low-density amorphous structure of InGaZnO$_{4}$ at 4.75 grams per cubic centimetre, Ga atom (bonded to 4 O; 2.26 Å from the defect) at interstitial H (charge -1; as a hydroxyl; nearest metals Ga at 2.3 Å, Zn at 2.4 Å, In at 2.6 Å, Zn at 2.9 Å and In at 3.0 Å) by DFT-r2SCAN (remark: such values missed their lab check; a learned potential made the glass; metals trap two of the electrons, and in HSE06 such forms are almost never as stable as charge +1) => nuclear quadrupole coupling constant C_Q of ⁷¹Ga -18.5 MHz, quadrupole asymmetry parameter η 0.71
a-Ga$_{2}$O$_{3}$, Ga atom (bonded to 4 O; 2.77 Å from the defect) at interstitial H (charge +1; as a hydroxyl; nearest metals Ga at 2.5 Å, Ga at 2.7 Å, Ga at 2.8 Å, Ga at 2.8 Å and Ga at 2.8 Å) by DFT-r2SCAN (remark: such values missed their lab check; a learned potential made the glass) => nuclear quadrupole coupling constant C_Q of ⁷¹Ga 25.5 MHz, quadrupole asymmetry parameter η 0.49
amorphous gallium zinc oxide with an atomic Ga:Zn ratio of 1:5, Ga atom (bonded to 4 O; 3.65 Å from the defect) at an O vacancy holding one H (charge +1; as H on metal; the missing O was bonded to 1 Ga and 3 Zn; nearest metals Zn at 1.5 Å, Zn at 2.1 Å, Zn at 2.1 Å, Ga at 2.4 Å and Zn at 3.4 Å) by LAK on r2SCAN geometries (remark: such values missed their lab check; a learned potential made the glass; the sign means little, as η is near 1) => nuclear quadrupole coupling constant C_Q of ⁷¹Ga -5.6 MHz